Formula, Space group, System, Theory, Remark, Surface formation energy [J m-2]
Ba1 Cu1 Ga2(001) surface, No. 63, thickness t = 14.2 Å, WC, doubtful: it includes the strain energy of another functional's geometry, 1.0
As1 Ba1 Ga1 Rh2(100) surface, No. 107, thickness t = 8.4 Å, LDA, doubtful: it includes the strain energy of another functional's geometry, 1.3